| crystal | symmetry | functional | 11 component of the elastic stiffness tensor in Voigt notation [GPa] | 12 component of the elastic stiffness tensor in Voigt notation [GPa] | 13 component of the elastic stiffness tensor in Voigt notation [GPa] | 22 component of the elastic stiffness tensor in Voigt notation [GPa] | 23 component of the elastic stiffness tensor in Voigt notation [GPa] | 33 component of the elastic stiffness tensor in Voigt notation [GPa] |
|---|---|---|---|---|---|---|---|---|
| ThTe$_2$I$_2$ | C2/m | r²SCAN+rVV10 | 35.8 | 16.5 | 4.8 | 43.3 | 10.5 | 23.0 |